First-principles data

IrCo3 (P-6m2, no. 187) by GGA-PBE -> density of states within about 0.4 eV of the Fermi energy 1.144 states/eV per atom, spin polarization P close to the Fermi level -15.64 %, highest spin moment of any atom 1.730 μB
W2MoS3Se3, I(Se) defect (site 3 of 3) in a sheet, x_I = 16.7% by r²SCAN (remark: doubtful) -> CBM depth below vacuum 3.71 eV
indium (P6_3/mmc, no. 194), (0001) slab, thickness t = 19.4 Å by r²SCAN+rVV10 -> density of states within about 0.2 eV of the Fermi energy 0.460 states/eV per atom
CoCuSi4 (R-3m, no. 166), (11-20) slab, thickness t = 5.8 Å by BLYP -> density of states within about 0.2 eV of the Fermi energy 0.524 states/eV per atom
AlB5O (C2/m, no. 12) by r²SCAN -> effective mass of electrons 0.36 m0
Bi2SSeTe (R3m, no. 160), atomically thin sheet, 1-layer by RPBE+D3 -> E_form -0.31 eV atom⁻¹
Mn2CoNi (P4/mmm, no. 123), (1 1 0) slab, thickness t = 8.1 Å by DFT-LDA -> net magnetic moment μ 1.99 Bohr magnetons per atom
L21 MgNi2Sn, (1 1 0) slab, thickness t = 8.7 Å by MACE-MPA-0 (machine-learned potential) -> surface formation energy 1.00 J m⁻²
PtNiGeSi (P21/m) by MACE-MPA-0 (machine-learned potential) -> lowest zone-center optical phonon frequency (negative if imaginary) 76.42 cm-1
FeCo2Pt (Pmmm, no. 47), (1 1 0) slab, thickness t = 4.2 Å by GGA-PBEsol -> ⟨dNN⟩ 2.430 Å, slab thickness d between the centres of the outermost atoms 2.169 Å, minimum nearest-neighbour distance 2.390 Å
NaSb3F10 (P6_3, no. 173), Pb(Sb) defect, 1 in every 6 substituted by r²SCAN -> M_tot per cell 1 μB, highest spin moment of any atom 0.130 μB
LaSi2TaO8 (I-4m2, no. 119) by r²SCAN+D3(BJ)-ATM (remark: doubtful) -> effective mass of electrons 2.45 m0
W3MoS8 (P-6m2, no. 187), Sb(S) defect (site 2 of 4), 1 in every 24 substituted by r²SCAN (remark: doubtful: the moment doesn't fit the electron count, so bands are partly filled on this k-mesh) -> M_tot per cell 0.825 μB, highest spin moment of any atom 0.127 μB
In3PAsSb (P3m1, no. 156) by PET-OMAD-S (machine-learned potential) -> Hill shear modulus 22.98 GPa, Young's modulus E in the Hill approximation 60.02 GPa, C11 85.49 GPa, C12 35.14 GPa, C13 31.77 GPa, C33 96.64 GPa
CoNi (R-3m), (11-20) surface, 7.3 Å film by r²SCAN+rVV10 -> electron work function 4.39 eV
InGaN2 (R3m), (11-20) surface, 6.8 Å film by GGA-PBE -> ionization potential 5.35 eV